Computed values

hexagonal ordered Si0.5Sn0.5 [P6_3mc, #186], biaxial ε∥ = +1%, (0001) plane by GFN1-xTB (tight binding) → volume 27.9 Å³ per atom
orthorhombic CoRu6Cu5 [Immm, #71] by PET-OMat-S (machine-learned potential) (remark: without LO-TO splitting) → highest Γ-point phonon frequency 248 1/cm